Simulation summary

MoRu (R-3m, rhombohedral) was studied in DFT (PBE), where its ρλ perpendicular to the c-axis equals 4.244 10⁻¹⁶ Ω m² and its product of resistivity and electron mean free path along the c direction equals 6.363 10⁻¹⁶ Ω m².

Within DFT (r2SCAN), BiSi2NbO8 (I-4m2) (+2.25% uniaxial strain along [001]) is found to have a direction-averaged hole mass mh (harmonic mean) of 0.561 m₀.